interstitial hydrogen near the GeO₂/Ge(110) heterointerface, on the a-GeO₂ side, 0.9 Å from interface 2, bonds to O: 1 at charge +1, 1 at charge -1 by HISS (remark: one site in one model; shallow levels aren't counted; includes a wider rearrangement of the stack; the H stays a proton, with its electrons on the stack's own atoms) → preferred charge state for a Fermi level at the Ge valence-band edge 1 e, stable charge state at the Ge CBM -1 e